First-principles data

rev-vdW-DF2 predicts that SiH4 adsorbed on Si-terminated CoSi2(111) (remark: an adsorbed state has a lower form, perhaps behind a barrier) has a Si-H bond length within the adsorbate of 1.49 Å.